Computed values

Crystal  Symmetry  Functional  Formation energy [eV atom⁻¹]
SbSe2  C2/m  PET-OMat-S+D3(BJ) (machine-learned potential)  -0.2